DFT results

crystalline Ru3W gate electrode on hafnium oxide by r²SCAN (remark: a learned potential made the glass; this method failed its lab check) -> effective work function 4.216 eV
Te substituting for Si at the MoSi2(110)/Si(001) interface, 1.12×10¹⁴ per cm² by HSE (remark: the reference site may not be converged; an idealized interface; the same calculation in r2SCAN failed its lab check) -> segregation energy relative to bulk silicon -2.24 eV, energy of segregation to the interface from within MoSi2 -3.10 eV, partition energy ΔE_part (MoSi2 − Si) 0.86 eV
Ag(111) on LaScO3(001) (orthorhombic perovskite structure) by r2SCAN+rVV10 with HSE06 band edges -> barrier height ΦBn 2.78 eV
1L zirconium disulfide supported on cobalt(10-10) by r2SCAN+rVV10 with HSE06 band edges (remark: this method failed a lab check: a barrier's change between two contacts, against spectra) -> barrier height ΦBn 0.479 eV, barrier height ΦBp 1.507 eV